Computed values

| Compound | Symmetry | Case | Method | Remark | Result |
|---|---|---|---|---|---|
| gaseous Zn(NEt2) | - | name: (diethylamido)zinc | ωB97M-V//ωB97X-D3(BJ) | - | Zn 4s character of the excess-electron orbital in the relaxed anion 66 %; N 2p character of the excess-electron orbital in the relaxed anion 13 %; N 2s character of the excess-electron orbital in the relaxed anion 6 %; weight of the relaxed anion's excess-electron orbital outside the span of the occupied free-atom shells 11 %; RMS radius of the excess-electron orbital in the relaxed anion 2.1 Å |
| gas-phase dissociative electron attachment e⁻ + Si(O)Me2 → SiMe2⁻ + O | - | - | CCSD(T)//ωB97X-D3(BJ) | not checked against measurements | thermodynamic energy threshold E_thr at 0 K 6.09 eV |
| NbCl5 adsorbed on α-cristobalite SiO2(101) with 2.4 OSiMe3 and 2.4 OH per nm² | - | coverage 0.61 per nm², intact | r²SCAN+rVV10 | distant slab atoms move, so it may depend on the cell's size; one of several forms of this termination | energy cost of deforming the surface to its adsorbed geometry 0.67 eV; deformation energy of the adsorbate 0.33 eV; adsorbate-surface interaction energy relative to the deformed fragments -1.84 eV; change in nonlocal dispersion energy on adsorption -0.77 eV; zero-point energy change upon adsorption (ΔZPE) 0.03 eV; highest harmonic vibrational frequency of the adsorbate 413 1/cm |
| glassy InGaZnO₄ | - | O atom (neighbours Ga at 1.85 Å (which has 4 O), In at 2.12 Å (5 O), In at 2.15 Å (5 O); 3.63 Å from the defect) at an O vacancy holding two H (charge 0; as two H on metals; the missing O was bonded to 3 In and 1 Ga; nearest metals Ga at 1.7 Å, In at 2.1 Å, In at 2.3 Å, In at 2.6 Å and Zn at 3.4 Å) | r2SCAN | such values missed their lab check; a learned potential made the glass | ¹⁷O quadrupolar coupling constant C_Q 4.39 MHz; asymmetry parameter of the nuclear quadrupole interaction 0.42 |
| Ni2Si | Pnma | F migration by the interstitial mechanism, at the highest saddle for diffusion along [010], F next to 1 Si and 2 Ni | r2SCAN | rough, from a coarse k-mesh | defect relaxation volume 13.7 Å³ |
| gas-phase dissociative ionization e⁻ + In(NMe3) → In⁺ + NMe3 + 2 e⁻ | - | - | B2GP-PLYP-D3(BJ)//ωB97X-D3(BJ) | not checked against measurements | thermodynamic energy threshold E_thr at 0 K 6.19 eV |
| the reaction Rh(CH2CHCH2)* + H* → Rh* + CH3CHCH2* on Rh(111) | - | - | rev-vdW-DF2 | this method puts whole depositions too far uphill | surface reaction energy ΔE, each adsorbate in its own cell 0.55 eV |
| interstitial Al in amorphous ZrO₂ | - | charge +3, mean over cells | RPA on r²SCAN's orbitals | not checked against measurements; a learned potential made the glass; a lower path may be missing; from 1 of 3 cells | shift relative to r2SCAN in the migration barrier over 10 Å from the lowest site 0.20 eV |
| Al-doped polar orthorhombic Hf₀.₅Zr₀.₅O₂ (Pca2₁) with Al on 6.25% of cation sites and charge-compensating vacancies on 1.56% of O sites | - | (111) film at 0% biaxial strain, one quasi-random Hf15Zr15Al2O63 cell, single domain, axis 1 the long one and 3 along the polarization as counted from fluorite | r2SCAN | not checked against measurements | piezoelectric charge constant d33,f of a clamped film, perpendicular to the film plane -3.42 pm/V |
| H at an interstitial site near the interface between HfO₂/SiO₂ and strained Si₀.₅Ge₀.₅(001) (in-plane lattice parameter of Si) | - | 0.3 Å into the Si0.5Ge0.5 from interface 1, the upper (001) face of Si0.5Ge0.5 against SiO2, bonded to 1 Ge + 1 Si at charge +1, bonded to 1 Si at charge -1 | TASK | one site in one model; the same calculation in HSE06 missed its lab check | trap energy ET − EV for the +1/-1 transition, with respect to the Si₀.₅Ge₀.₅ valence band 0.29 eV |
| hydrogen-passivated Si₀.₅Ge₀.₅(100)-2×1 surface with a single H bonded to every dimer atom | - | etch step (*Si)2Si(OH)2 + H2O(g) → (*Si)Si(OH)3 + *SiH (H2O breaking the Si-Si back bond; once the site has reacted with 1 H2O), at the Si that starts bonded to O at 1.64, O at 1.65, Si at 2.36 and Si at 2.36 Å, whose 2.36 Å bond breaks, 1.22 nm² cell | transition-state theory on HSE06-D3(BJ)//r²SCAN+rVV10 with a ωB97M-V cluster correction | r2SCAN+rVV10 missed its lab check on barriers; one random arrangement of the alloy | log10 of the elementary-step rate per free surface site in s⁻¹ from the gas at p = 1 Torr and T = 25 °C -13.2; log10 of the elementary-step rate per free surface site in s⁻¹ from the gas at p = 1 Torr and T = 250 °C -6.9; log10 of the elementary-step rate per free surface site in s⁻¹ from the gas at p = 1 Torr and T = 600 °C -3.5; log10 of the elementary-step rate constant in s⁻¹ from the adsorbed state at T = 25 °C -10.2; log10 of the elementary-step rate constant in s⁻¹ from the adsorbed state at T = 250 °C -0.9; log10 of the elementary-step rate constant in s⁻¹ from the adsorbed state at T = 600 °C 4.0 |
| the reaction iPr-amd* + CH3CH2OH* → HiPr-amd* + CH3CH2O* on Co(0001) | - | HiPr-amd: N,N'-diisopropylacetamidine, iPr-amd: N,N'-diisopropylacetamidinate | RPBE//rev-vdW-DF2 | - | activation energy relative to the separately adsorbed reactants 0.47 eV |
| monoclinic HfO₂ | - | Br replacing O, in its lowest form at each charge | DD-r²SCAN | not checked against measurements | V_rel (q = +3, EF = VBM) 10.8 Å³; V_rel (q = +3, EF = CBM) 14.5 Å³; slope of defect formation energy vs. (001) biaxial tensile strain, charge state +3, Fermi level at VBM -219 meV/%; slope of defect formation energy vs. tensile strain, uniaxial stress along [100], charge +3, Fermi level at the valence band edge -14 meV/% |
| an O vacancy in a stack of amorphous Ta2O5 between TiN(001) electrodes with 5.2 more O per nm² | - | 8.6 Å from the electrode's outer plane at interface 1, in the amorphous Ta2O5, at a site bonded to 3 Ta, 8.6×10¹³ per cm² | LAK | one site in one model | charge state of the defect when the electrode sets the Fermi level 2 e; ΔN_Bader of the electrode due to the defect (positive for electrons gained) 0.66 |
| CaCu₄Al₈ | I4/mmm | r2SCAN structure | LAK + Boltzmann transport with a constant mean free path | not checked against measurements | transverse orbital magnetoresistance Δρ/ρ at Bλ = 100 T nm (averaged over three axes) 3.6 %; transverse orbital magnetoresistance Δρ/ρ at Bλ = 1000 T nm (averaged over three axes) 86 %; relative resistivity change from orbital motion in a longitudinal magnetic field, averaged over three axes at Bℓ = 100 T nm 1.3 %; relative resistivity change from orbital motion in a longitudinal magnetic field, averaged over three axes at Bℓ = 1000 T nm 16 % |
| SiFI3 adsorbed on Ru/Si-terminated CsCl-type RuSi(110) | - | - | RPBE//rev-vdW-DF2 | the same calculation in rev-vdW-DF2 missed its lab check; some starts fell apart, so it may be short-lived | surface binding energy of the adsorbate, Eb (negative if bound) 0.27 eV; E_form using HF, SiH₄, HI and H₂ gases as references -2.54 eV |